## orthorhombic ZnHfO3 (zinc hafnium oxide) in No. 62
LAK results
remark: doubtful: it includes the strain energy of another functional's geometry
enthalpy of formation: -3.0 eV/atom

## monoclinic PtPdNi2Ge4 (platinum palladium nickel germanide) in No. 6
r²SCAN results
lattice constant a: 5.576 Å
b lattice parameter: 3.516 Å
cell length c: 6.031 Å

## tetragonal intermetallic LaTa2Ru3 in No. 123
PBEsol results
bulk elastic modulus: 177 GPa

## rhombohedral Mo6BiSe8 (molybdenum bismuth selenide) in No. 148, point defect P_Se (4-fold site), 1 in 16
r²SCAN results
remark: doubtful: the cells may differ in a second way, such as a distortion that only some of them made, so their differences needn't come from the stated change
substitutional energy: 0.7 eV